Ta3WSi8 (Immm) by DFT (PBE) -> E_form -0.39 eV atom⁻¹
CdMnC2O6 (R-3) by PBE+U -> E_form -1.89 eV atom⁻¹
SnBiSbTe4 (I-4m2) by WC (remark: doubtful: it includes the strain energy of another functional's geometry) -> E_form -0.09 eV atom⁻¹
WTaSe3Te (P3m1) by PBE+D3(BJ) -> E_form -0.52 eV atom⁻¹